Calculated properties

We ran r²SCAN on Cu<sub>2</sub>MnS<sub>3</sub> in Fdd2 and found that its energy of formation is -0.56 eV/atom.

When Hf(SeO4)2 in Pnma is calculated with r²SCAN, the energy of formation is -1.45 eV/atom.

We ran r2SCAN+U on kutnahorite (CaMn(CO<sub>3</sub>)<sub>2</sub>) and found that its energy of formation is -2.19 eV/atom.

We ran r²SCAN on InGeSe<sub>3</sub> in R-3 and found that its energy of formation is -0.52 eV/atom.

When beta-AgAlO<sub>2</sub> is calculated with HSE, the energy of formation is -1.98 eV/atom.

When BeZnGe2As4 in I-42m is calculated with r2SCAN+rVV10, the energy of formation is -0.21 eV/atom.

When MgCu<sub>2</sub>Ga<sub>3</sub> in P4/mmm is calculated with r²SCAN, the energy of formation is -0.02 eV/atom.

We ran r²SCAN on Sc<sub>2</sub>Hf<sub>3</sub>N<sub>4</sub> in P-3m1 and found that its energy of formation is -1.89 eV/atom.

We ran r2SCAN+rVV10 on Ca<sub>4</sub>LaTe<sub>5</sub> in I4/mmm and found that its energy of formation is -1.89 eV/atom.

We ran r²SCAN on HgInPSe in R3m and found that its energy of formation is -0.33 eV/atom.

We ran r2SCAN+rVV10 on NaPrTe2 in Fd-3m and found that its energy of formation is -1.58 eV/atom.

When ZrRhCu in Cmcm is calculated with r²SCAN, the energy of formation is -0.58 eV/atom.

We ran r²SCAN on Pr<sub>2</sub>RhAu in P2<sub>1</sub>/m and found that its energy of formation is -0.80 eV/atom.

We ran rev-vdW-DF2 on hexagonal Ge<sub>2</sub>Sb<sub>2</sub>Te<sub>5</sub> in P-3m1 and found that its energy of formation is -0.09 eV/atom. Experimentally, it has a formation enthalpy of -96.16 kJ/mol (layered tetradymite-like, 298 K, silver-saturated, extrapolated from 455-505 K, EMF of galvanic cells).

When BaZrN2 in P4/nmm is calculated with r2SCAN+rVV10, the energy of formation is -1.60 eV/atom.

We ran r2SCAN+U on cubic SrVO<sub>3</sub> and found that its energy of formation is -2.94 eV/atom.